Calculations on the surface reaction cod* → cyclo[CH2CH2CHCHCH2CHCHCH]* + H* on the (100) facet of Ir (cod: 1,5-cyclooctadiene) with harmonic transition-state theory on optB88-vdW//rev-vdW-DF2 (remark: the same calculation in rev-vdW-DF2 missed its lab check on barriers) yield a log10 of the forward rate constant in s⁻¹ (200 °C) of 8.9, a log10 of the forward rate constant in s⁻¹ (300 °C) of 9.6, a log10 of the forward rate constant in s⁻¹ (400 °C) of 10.0, a log10 of the backward rate constant in s⁻¹ (300 °C, per site at unit coverages) of 3.4 and a log10 of the reaction probability per collision from the gas (300 °C) of 0.0.